First-principles data

Q: What does rev-vdW-DF2//r²SCAN+rVV10 give for the reaction Ru(tmm)(CO)3 → Ru(tmm)(CO)2* + CO (Ru(tmm)(CO)3 = tricarbonyl(trimethylenemethane)ruthenium) at a full inhibitor layer of (dimethylamino)trimethylsilane (bound by SiMe3(NMe2) + H* → SiC3H9* + C2H7N; 3.0 per nm²) on hydroxylated monoclinic ZrO2(-111), with 4.5 bridging OH per nm² (1.33 nm² cell) (remark: not checked against measurements; from a constrained structure, not a true saddle)?
A: The transition-state energy (relative to the separated reactants) is 3.84 eV, the activation barrier (from the adsorbed state) is 4.23 eV and the shift of the transition-state energy by the inhibitor (inhibited less uninhibited surface, each at its best site) is 2.92 eV.

Task: estimate the ωB97X-D3(BJ) result for gaseous TeH(OMe)⁺ (doublet, cation of: hydrido(methoxo)tellurium).
Answer: Hirshfeld charge on the Te atom 0.81 e, Hirshfeld charge on the lone H on the central Te 0.08 e, Hirshfeld charge on the methoxo ligand 0.11 e, Hirshfeld spin population on the Te atom 0.76, Hirshfeld spin population on the lone H on the central Te 0.01 and Hirshfeld spin population on the methoxo ligand 0.23

Q: What does optB88-vdW//rev-vdW-DF2 give for the dissociation of adsorbed C2H6 into 2 adsorbed CH3 on Si-terminated PtSi(011) (lattice parameters b < a < c) (remark: the same calculation in rev-vdW-DF2 missed its lab check)?
A: The activation barrier from the adsorbed reactant is 1.96 eV and the energy of the transition state relative to the gas-phase reactant is 1.65 eV.

Q: What does optB88-vdW//rev-vdW-DF2 give for CO2/Pt(111) (remark: the same calculation in rev-vdW-DF2 missed its lab check on binding energies)?
A: The harmonic free energy of adsorption at 10 Pa (200 °C) is 0.72 eV, the harmonic free energy of adsorption at 10 Pa (300 °C) is 0.91 eV and the harmonic free energy of adsorption at 10 Pa (400 °C) is 1.09 eV.